Crystal, System, Functional, Remark, Quadrupole coupling C_Q of ¹⁷O [MHz], Field-gradient asymmetry η
amorphous InGaZnO4 of low density (4.75 g/cm³), "O atom (bonded to 4 Zn at 1.88 to 2.06 Å), defect-free, quenched sample 1", r²SCAN, such values missed their lab check; a learned potential made the glass, -2.22, 0.23